With r2SCAN meta-GGA, we obtain for Sr3B6O11F2 in P21, monoclinic an electron DOS mass mde of 0.62 m0, a conduction band effective density of states Nc at 300 K of 1.2e+19 cm⁻³, a gap to the next-higher conduction band of 0.91 eV, an effective hole mass of 35 m0, an effective hole mass for density of states calculations of 15 m0 and an effective DOS Nv (T = 300 K) of 1.4e+21 cm⁻³. With r2SCAN meta-GGA, we obtain for CsBi(CO3)2 in C2/c, monoclinic an electron DOS mass mde of 5.8 m0, a conduction band effective density of states Nc at 300 K of 3.5e+20 cm⁻³, a gap to the next-higher conduction band of 0.10 eV, an effective hole mass of 11 m0, an effective hole mass for density of states calculations of 10 m0 and an effective DOS Nv (T = 300 K) of 8e+20 cm⁻³. Calculations on LiBaAuSe2 in Cmme, orthorhombic with r2SCAN+rVV10 yield an electron DOS mass mde of 0.38 m0, a conduction band effective density of states Nc at 300 K of 5.9e+18 cm⁻³, a gap to the next-higher conduction band of 0.35 eV, an effective hole mass of 0.53 m0, an effective hole mass for density of states calculations of 1.1 m0 and an effective DOS Nv (T = 300 K) of 2.8e+19 cm⁻³. Calculations on rubidium nickel tribromide in P63/mmc, hexagonal with r2SCAN+U+rVV10 yield an electron DOS mass mde of 11 m0, a conduction band effective density of states Nc at 300 K of 9.2e+20 cm⁻³, an energy of the next same-spin conduction band above the lowest conduction band of 0.00 eV, an effective hole mass of 2.4 m0, an effective hole mass for density of states calculations of 7.3 m0 and an effective DOS Nv (T = 300 K) of 4.9e+20 cm⁻³. With r2SCAN+rVV10, we obtain for Ba2LaGaSe5 in Cmc21, orthorhombic an electron DOS mass mde of 0.33 m0, a conduction band effective density of states Nc at 300 K of 4.8e+18 cm⁻³, a gap to the next-higher conduction band of 0.47 eV, an effective hole mass of 0.86 m0, an effective hole mass for density of states calculations of 1.3 m0 and an effective DOS Nv (T = 300 K) of 3.8e+19 cm⁻³. Calculations on Sm2Tc2O7 in Fd-3m with r2SCAN meta-GGA yield an electron DOS mass mde of 4.2 m0, a conduction band effective density of states Nc at 300 K of 2.1e+20 cm⁻³, an energy of the next same-spin conduction band above the lowest conduction band of 0.00 eV, an effective hole mass of 4.0 m0, an effective hole mass for density of states calculations of 3.8 m0 and an effective DOS Nv (T = 300 K) of 1.8e+20 cm⁻³. Calculations on ordered Sr0.5Ca0.5Hf0.5Ti0.5O3 in F-43m, cubic with r2SCAN meta-GGA yield an electron DOS mass mde of 2.4 m0, a conduction band effective density of states Nc at 300 K of 9.1e+19 cm⁻³, a gap to the next-higher conduction band of 0.00 eV, an effective hole mass of 1.9 m0, an effective hole mass for density of states calculations of 5.5 m0 and an effective DOS Nv (T = 300 K) of 3.2e+20 cm⁻³. Calculations on Nd2MgSnO6 in P21/c, monoclinic with r2SCAN meta-GGA yield an electron DOS mass mde of 0.50 m0, a conduction band effective density of states Nc at 300 K of 8.8e+18 cm⁻³, a gap to the next-higher conduction band of 0.93 eV, an effective hole mass of 5.7 m0, an effective hole mass for density of states calculations of 9.4 m0 and an effective DOS Nv (T = 300 K) of 7.3e+20 cm⁻³.